| Crystal | System | Functional | Remark | Isotropic part of the ⁷⁵As hyperfine interaction [MHz] | ⁷⁵As dipolar hyperfine coupling A_dip (A∥ = A_iso + 2A_dip) [MHz] |
|---|---|---|---|---|---|
| cubic gallium arsenide | vacancy–vacancy defect pair (V_Ga–V_As), charge +1, spin 1/2, about Cs symmetry, nucleus: As with 4 Ga at 2.45 to 2.47 Å, 4.06 Å from the atom with the most spin | HSE06 | sensitive to the k-mesh; the isotropic part lacks core polarization; in a test radical the isotropic part was over 25% off the all-electron value | 15.2 | 16.8 |